Simulation summary

Mg₂Mn₂Ta₂O₉ in P3̄c1, No. 165
functional: r²SCAN+U shifted to the HSE06 gap
direct absorption onset at α = 1 μm⁻¹: 4.63 eV
computed absorption threshold measured from the band-gap energy: 0.32 eV
direct absorption onset at α = 10 μm⁻¹: 4.75 eV
direct optical absorption coefficient α at λ = 589 nm: 0.00 per μm
ideal solar cell efficiency η (thickness L = 0.5 μm, direct absorption): 0.0 %

Ag(BF4)2 in C2/m
functional: r²SCAN+rVV10 shifted to the HSE06 gap
direct absorption onset at α = 1 μm⁻¹: 3.58 eV
computed absorption threshold measured from the band-gap energy: 0.60 eV
direct absorption onset at α = 10 μm⁻¹: 3.74 eV
direct optical absorption coefficient α at λ = 589 nm: 0.00 per μm
ideal solar cell efficiency η (thickness L = 0.5 μm, direct absorption): 1.8 %

MnS2O6F2 in P-3
functional: r²SCAN+U+rVV10 shifted to the HSE06 gap
direct absorption onset at α = 1 μm⁻¹: 6.90 eV
computed absorption threshold measured from the band-gap energy: 0.51 eV
direct absorption onset at α = 10 μm⁻¹: 8.47 eV
direct optical absorption coefficient α at λ = 589 nm: 0.00 per μm
ideal solar cell efficiency η (thickness L = 0.5 μm, direct absorption): 0.0 %

Na₃ThF₇ in Cm, No. 8
functional: r²SCAN shifted to the HSE06 gap + SOC
direct absorption onset at α = 1 μm⁻¹: 8.26 eV
computed absorption threshold measured from the band-gap energy: 0.47 eV
direct absorption onset at α = 10 μm⁻¹: 9.19 eV
direct optical absorption coefficient α at λ = 589 nm: 0.00 per μm
ideal solar cell efficiency η (thickness L = 0.5 μm, direct absorption): 0.0 %

Cs₂Rb₂Sb₂O₅ in Cm, No. 8
functional: r²SCAN+rVV10 shifted to the HSE06 gap
direct absorption onset at α = 1 μm⁻¹: 3.94 eV
computed absorption threshold measured from the band-gap energy: 0.03 eV
direct absorption onset at α = 10 μm⁻¹: 4.06 eV
direct optical absorption coefficient α at λ = 589 nm: 0.00 per μm
ideal solar cell efficiency η (thickness L = 0.5 μm, direct absorption): 0.1 %

TlCaNdCl₆ in P3̄1c, No. 163
functional: r²SCAN+rVV10 shifted to the HSE06 gap
remark: 4f levels left out
direct absorption onset at α = 1 μm⁻¹: 5.41 eV
computed absorption threshold measured from the band-gap energy: 0.25 eV
direct absorption onset at α = 10 μm⁻¹: 5.56 eV
direct optical absorption coefficient α at λ = 589 nm: 0.00 per μm
ideal solar cell efficiency η (thickness L = 0.5 μm, direct absorption): 0.0 %

C9H9NO2 in P-1
functional: r²SCAN+rVV10 shifted to the HSE06 gap
direct absorption onset at α = 1 μm⁻¹: 3.99 eV
computed absorption threshold measured from the band-gap energy: 0.02 eV
direct absorption onset at α = 10 μm⁻¹: 4.15 eV
direct optical absorption coefficient α at λ = 589 nm: 0.00 per μm
ideal solar cell efficiency η (thickness L = 0.5 μm, direct absorption): 0.0 %

Mg3BeAl8O16 in P63mc
functional: r²SCAN shifted to the HSE06 gap
direct absorption onset at α = 1 μm⁻¹: 7.37 eV
computed absorption threshold measured from the band-gap energy: 0.02 eV
direct absorption onset at α = 10 μm⁻¹: 7.87 eV
direct optical absorption coefficient α at λ = 589 nm: 0.00 per μm
ideal solar cell efficiency η (thickness L = 0.5 μm, direct absorption): 0.0 %

Na₂HoWO₄(PO₄) in Ibca, No. 73
functional: r²SCAN shifted to the HSE06 gap
remark: 4f levels left out
direct absorption onset at α = 1 μm⁻¹: 6.51 eV
computed absorption threshold measured from the band-gap energy: 0.04 eV
direct absorption onset at α = 10 μm⁻¹: 6.76 eV
direct optical absorption coefficient α at λ = 589 nm: 0.00 per μm
ideal solar cell efficiency η (thickness L = 0.5 μm, direct absorption): 0.0 %

C14H12ClNO3S in P-1
functional: r²SCAN+rVV10 shifted to the HSE06 gap
direct absorption onset at α = 1 μm⁻¹: 4.54 eV
computed absorption threshold measured from the band-gap energy: 0.03 eV
direct absorption onset at α = 10 μm⁻¹: 4.76 eV
direct optical absorption coefficient α at λ = 589 nm: 0.00 per μm
ideal solar cell efficiency η (thickness L = 0.5 μm, direct absorption): 0.0 %

C₄H₆CdN₈S₂ in P2₁/c, No. 14
functional: r²SCAN+rVV10 shifted to the HSE06 gap
direct absorption onset at α = 1 μm⁻¹: 4.32 eV
computed absorption threshold measured from the band-gap energy: 0.06 eV
direct absorption onset at α = 10 μm⁻¹: 4.53 eV
direct optical absorption coefficient α at λ = 589 nm: 0.00 per μm
ideal solar cell efficiency η (thickness L = 0.5 μm, direct absorption): 0.0 %

MgMn₃I₈ in R3̄m, No. 166
functional: r²SCAN+U+rVV10 shifted to the HSE06 gap
direct absorption onset at α = 1 μm⁻¹: 3.94 eV
computed absorption threshold measured from the band-gap energy: 0.55 eV
direct absorption onset at α = 10 μm⁻¹: 4.46 eV
direct optical absorption coefficient α at λ = 589 nm: 0.00 per μm
ideal solar cell efficiency η (thickness L = 0.5 μm, direct absorption): 0.2 %

Rb₂Ti(IO₃)₆ in R3̄, No. 148
functional: r²SCAN shifted to the HSE06 gap
direct absorption onset at α = 1 μm⁻¹: 4.16 eV
computed absorption threshold measured from the band-gap energy: 0.16 eV
direct absorption onset at α = 10 μm⁻¹: 4.18 eV
direct optical absorption coefficient α at λ = 589 nm: 0.00 per μm
ideal solar cell efficiency η (thickness L = 0.5 μm, direct absorption): 0.0 %

LiMgInMo₃O₁₂ in P1̄, No. 2
functional: r²SCAN shifted to the HSE06 gap
direct absorption onset at α = 1 μm⁻¹: 4.99 eV
computed absorption threshold measured from the band-gap energy: 0.21 eV
direct absorption onset at α = 10 μm⁻¹: 5.49 eV
direct optical absorption coefficient α at λ = 589 nm: 0.00 per μm
ideal solar cell efficiency η (thickness L = 0.5 μm, direct absorption): 0.0 %

TlMgAsO4·6H2O in Pmn21
functional: r²SCAN shifted to the HSE06 gap + SOC
direct absorption onset at α = 1 μm⁻¹: 5.82 eV
computed absorption threshold measured from the band-gap energy: 0.10 eV
direct absorption onset at α = 10 μm⁻¹: 5.87 eV
direct optical absorption coefficient α at λ = 589 nm: 0.00 per μm
ideal solar cell efficiency η (thickness L = 0.5 μm, direct absorption): 0.0 %

C20H20CuF6N4P in I-4
functional: r²SCAN+rVV10 shifted to the HSE06 gap
direct absorption onset at α = 1 μm⁻¹: 3.32 eV
computed absorption threshold measured from the band-gap energy: 0.04 eV
direct absorption onset at α = 10 μm⁻¹: 3.39 eV
direct optical absorption coefficient α at λ = 589 nm: 0.00 per μm
ideal solar cell efficiency η (thickness L = 0.5 μm, direct absorption): 2.1 %